Simulation summary

* MgTiO3 (Cmcm): DD-r²SCANH+SOC computed smallest direct gap 4.282 eV; vs experiment: MgTiO3 (geikielite, R-3): band gap = 3.7 eV
* RbCdSbBr3Cl3 (P1): AM05 computed smallest direct gap 3.174 eV
* magnesium orthogermanate (Mg2GeO4) (Fddd): sX-LDA computed smallest direct gap 4.711 eV; vs experiment: Mg2GeO4 (spinel, Fd-3m): optical gap = 5.1 eV (film, spectroscopic ellipsometry)
* Sr4HfPbO8 (P2/m): GW (G0W0 from PBEsol) computed smallest direct gap 3.142 eV
* La2SeO5 (Aem2): LDA computed smallest direct gap 3.451 eV
* AlB2PAs2 (Imm2): mBJ computed smallest direct gap 2.030 eV
* strontium orthogermanate (Sr2GeO4) (Ama2), -2% isotropic strain within the (010) plane: LDA computed smallest direct gap 3.115 eV
* Al3PAsSb (C222), -3% strain along [010], no Poisson relaxation: HSE06 computed smallest direct gap 1.766 eV
* Cs3SeO4H (P-43m): revM06 computed smallest direct gap 5.405 eV
* BaMg2As2O8 (R-3): DD-RSH-CAM+SOC computed smallest direct gap 8.101 eV
* AgCuAl2O4 (P-6m2), +1% biaxial strain in the (0001) plane, other dimensions held: r²SCAN0 computed smallest direct gap 4.388 eV
* Ba3Sr4O7 (Immm), -2.4% uniaxial strain along [001]: optB88-vdW computed smallest direct gap 2.533 eV
* MgZn2S3 (P3m1): HSE12 computed smallest direct gap 3.931 eV
* Na2TlNbO4 (I-42m), -3% biaxial (001) strain at constant perpendicular cell length: PBEsol0 computed smallest direct gap 5.300 eV
* Ag2HgCl2Br2 (C2), +1.12% [001]/[010] shear strain: GW (G0W0 from r²SCAN) computed smallest direct gap 2.954 eV
* zinc-blende ZnS (F-43m), +6.75% [110]/[001] shear strain: HISS computed smallest direct gap 3.670 eV, energy relative to the unstrained cell 14.58 meV/atom, shear stress 3.538 GPa; vs experiment: unstrained ZnS (sphalerite, F-43m): band gap = 3.67 eV